compound & case & method & remark & mean ICOHP of the intact Al–Ni back bonds before modification, for surface Al bonded to 1 N of the added atoms [eV] & post-modification mean ICOHP of surviving back bonds to Ni at surface Al bonded to 1 added N [eV] \\
\hline
NiAl (110) surface, bare before adsorption, with 4.3 × 10¹⁴ N atoms/cm² adsorbed & cell area 0.92 nm² & r2SCAN+rVV10 & a rebuilt layer, which a real surface needn't reach; from a provisional projection & -1.36 & -1.27 \\